Simulation summary

Compound & Symmetry & Case & Functional & Remark & Result \\
\hline
ZrB2 & P6/mmm & Be migration by the interstitial mechanism & RPBE on r2SCAN geometries & not checked against measurements; may not be converged with the cell's size & solution energy at the highest saddle (against bulk Be) 7.01 eV \\
tantalum mononitride & P-62m, #189 & Si interstitial migration & PBEsol on r2SCAN geometries & not checked against measurements; may not be converged with the cell's size; a lower path may be missing & solution energy at the highest saddle (against bulk Si) 9.50 eV \\
hafnium diboride & P6/mmm, #191 & W interstitial migration & PBEsol on r2SCAN geometries & not checked against measurements; may not be converged with the cell's size; a lower path may be missing & solution energy at the highest saddle (against bulk W) 15.97 eV \\
Ta & Im-3m & Pd migration by the interstitial mechanism & PBEsol on r2SCAN geometries & not checked against measurements & solution energy at the highest saddle (against bulk Pd) 3.75 eV \\
tungsten & Pm-3n, #223 & Cr interstitial migration & RPBE on r2SCAN geometries & not checked against measurements & solution energy at the highest saddle (against bulk Cr) 6.29 eV \\
titanium diboride & P6/mmm, #191 & Fe interstitial migration & r2SCAN & not checked against measurements; may not be converged with the cell's size & solution energy at the highest saddle (against bulk Fe) 8.33 eV \\